First-principles data

According to DFT (r2SCAN), Cs3PbF6 (P21/c) has a first-neighbor distance r(Pb–F) of 2.25 Å and a first-neighbor distance r(Cs–F) of 2.88 Å.
At the DFT (r2SCAN) level, Al₈NiLi₂ (P4/mmm) shows a first-neighbor distance r(Ni–Al) of 2.43 Å, a shortest Al–Al bond length of 2.68 Å and a first-neighbor distance r(Li–Al) of 2.79 Å.
At the DFT (r2SCAN) level, Au₂Pd₅Mo (I4/mmm) shows a first-neighbor distance r(Mo–Pd) of 2.72 Å, a shortest Pd–Pd bond length of 2.72 Å and a shortest Au–Au bond length of 2.81 Å.
At the DFT (r2SCAN) level, Mn₁₂LaC₆ (R3̄m) shows a first-neighbor distance r(Mn–C) of 2.03 Å and a first-neighbor distance r(La–C) of 3.09 Å.
At the DFT (r2SCAN) level, Co₂La₅B₆ (R3̄m) shows a shortest B–B bond length of 1.81 Å, a first-neighbor distance r(Co–B) of 2.12 Å, a first-neighbor distance r(La–B) of 2.78 Å and a first-neighbor distance r(La–Co) of 3.22 Å.
At the DFT (r2SCAN) level, SnPt₆Pd (P4/mmm) shows a first-neighbor distance r(Pd–Pt) of 2.79 Å, a shortest Pt–Pt bond length of 2.79 Å and a first-neighbor distance r(Pt–Sn) of 2.81 Å.
According to r2SCAN+U, Mn₂Ce₂RaO₇ (I4/mmm) has a first-neighbor distance r(Mn–O) of 2.00 Å, a first-neighbor distance r(Ce–O) of 2.24 Å and a first-neighbor distance r(Ra–O) of 2.81 Å.
According to DFT (r2SCAN), Y12Co6Bi (Im-3) has a shortest Co–Co bond length of 2.16 Å, a first-neighbor distance r(Y–Co) of 2.69 Å and a first-neighbor distance r(Y–Bi) of 3.53 Å.